| Crystal | System | Functional | Breaking tantalum–bromine bond distance [Å] | Mayer bond order of the scissile tantalum–bromine bond | Breaking silicon–hydrogen bond distance [Å] | Mayer bond order of the scissile silicon–hydrogen bond | Forming Ta–H bond length [Å] | Mayer bond order of the developing tantalum–hydrogen bond |
|---|---|---|---|---|---|---|---|---|
| TaH2Br3 + SiH4 → TaH3Br2 + SiH3Br TS (ligand exchange, gas phase) | singlet-state reaction | ωB97X-D3(BJ) | 2.63 | 0.59 | 1.75 | 0.35 | 1.81 | 0.53 |